Within r2SCAN-D4//ωB97X-D3(BJ), the H-loss channel forming GeH2(SiH3)⁻ in DEA to gaseous GeH3(SiH3) (remark: not checked against measurements) is found to have a thermochemical reaction threshold ΔE(0 K) of 1.40 eV.